Task: estimate the vdW-DF result for Cr3 Hf2 N7 Ti2 (R3m, #160) (pressurized to 12 GPa).
Answer: magnetic moment 0.4 μ_B/atom

Task: estimate the HSE06 result for Cr1 N3 Ti2 (I4/mmm, #139) (-2.25% isotropic strain within the (001) plane).
Answer: magnetic moment 0.3 μ_B/atom

Q: What does BEEF-vdW give for Fe4CoPd3 (P4/mmm)?
A: The magnetic moment is 1.8 μ_B/atom.

Task: estimate the r²SCAN+rVV10 result for Hf2 S6 V1 (R-3, #148) (pressurized to 3 GPa).
Answer: magnetic moment 0.1 μ_B/atom

Q: What does WC give for Br2 Cu1 Fe1 I2 (P1, #1) (+2% isotropic strain within the (010) plane)?
A: The magnetic moment is 0.0 μ_B/atom.

Q: What does PBEsol give for B1 Ge2 Mn6 (P-62m, #189) (+0.5% [11-20] uniaxial strain)?
A: The magnetic moment is 0.8 μ_B/atom.

Task: estimate the LDA result for Cl6 Na1 Ti2 (P-31m, #162).
Answer: magnetic moment 0.3 μ_B/atom

Q: What does optB86b-vdW give for Co2 Ga2 Ir1 Mn2 Pd1 (P-4m2, #115) (pressurized to 4 GPa)?
A: The magnetic moment is 1.1 μ_B/atom.

Task: estimate the PBEsol result for Cs2 I6 U1 (P-3m1, #164).
Answer: magnetic moment 0.2 μ_B/atom

Task: estimate the PBEsol result for Mg1 Pd1 Pr1 Pt1 (P6_3mc, #186).
Answer: magnetic moment 0.5 μ_B/atom

Q: What does HLE17 give for La1 O6 Ru1 Sr2 (P-1, #2) (remark: doubtful: the run may have ended in a false, metastable or unconverged electronic or spin state)?
A: The magnetic moment is 0.1 μ_B/atom.

Q: What does PBEsol+SOC give for Mn2Zn3Al3 (Pmmm)?
A: The magnetic moment is 0.6 μ_B/atom.

Q: What does PBEsol give for Fe6 Ni1 Pt1 (P4/mmm, #123) (ordering with P4/mmm symmetry, 67% of pairs unlike)?
A: The magnetic moment is 2.2 μ_B/atom.

Task: estimate the PBEsol result for Fe1 Pd3 Pt4 (I4/mmm, #139).
Answer: magnetic moment 0.7 μ_B/atom

Task: estimate the WC result for Co3SiGe2 (P-3m1).
Answer: magnetic moment 0.3 μ_B/atom

Task: estimate the PBEsol result for Cr1 Ir6 Nb1 (P4/mmm, #123).
Answer: magnetic moment 0.2 μ_B/atom